{"compound": "monoclinic Nb2Ta8Hf", "space_group": "C2/m", "method": "r²SCAN", "elastic tensor component C11 [GPa]": 244, "elastic tensor component C12 [GPa]": 153, "elastic tensor component C13 [GPa]": 152, "elastic tensor component C22 [GPa]": 247, "elastic tensor component C23 [GPa]": 148, "elastic tensor component C33 [GPa]": 242}